KAuS2 (#47) by r2SCAN meta-GGA → calculated lowest direct band-gap energy E_dir 1.139 eV
MgWS4 (C2/c) by HSE12 → calculated lowest direct band-gap energy E_dir 1.656 eV
In2GaAlAs4 (#160) by CAM-B3LYP → calculated lowest direct band-gap energy E_dir 3.059 eV
ZnS (#59) by r2SCAN meta-GGA → calculated lowest direct band-gap energy E_dir 2.635 eV [expt.: ZnS (zinc blende, F-43m): band gap 3.68 eV (direct, bulk)]
CsMg4PAs2 (#123), at p = 1.5 GPa by r2SCAN+D3(BJ) → calculated lowest direct band-gap energy E_dir 1.534 eV
SnPtO4 (#10) by DFT-LDA → calculated lowest direct band-gap energy E_dir 0.772 eV
InAl2P3 (Imm2), at 1 GPa by DFT (PBEsol) → calculated lowest direct band-gap energy E_dir 1.527 eV
HfSn2S6 (#148), at p = 1.5 GPa by optB88-vdW (remark: doubtful: the gap is so narrow that the bands may be crossed or inverted) → calculated lowest direct band-gap energy E_dir 0.540 eV
AlBN2 (#160) by DD-PBE0 → calculated lowest direct band-gap energy E_dir 5.673 eV
wurtzite AlSb, -2.25% (0001) biaxial strain by r2SCAN meta-GGA → calculated lowest direct band-gap energy E_dir 1.724 eV [expt.: unstrained AlSb (zincblende, F-43m): smallest direct gap 2.3 eV (295 K, critical point E0, electroreflectance)]
Al7InO12 (#6) by r2SCAN0 → calculated lowest direct band-gap energy E_dir 5.837 eV
MgZnSeS (#1), -2.4% (001) biaxial strain by HSE06 hybrid DFT → calculated lowest direct band-gap energy E_dir 2.871 eV
SnGe8Si3 (#156) by HSE06 hybrid DFT → calculated lowest direct band-gap energy E_dir 0.176 eV, Hill-averaged shear modulus G_H 54.39 GPa, Young's modulus E in the Hill approximation 131.1 GPa, elastic stiffness c11 153.3 GPa, elastic stiffness c12 39.33 GPa, elastic stiffness c13 25.56 GPa
Y2ZrO5 (#63) by HSE06 hybrid DFT → calculated lowest direct band-gap energy E_dir 3.488 eV
MgTlAsCl6 (P312) by rVV10+SOC → calculated lowest direct band-gap energy E_dir 3.037 eV
MgZnTe2 (#156) by HSE06 hybrid DFT → calculated lowest direct band-gap energy E_dir 2.241 eV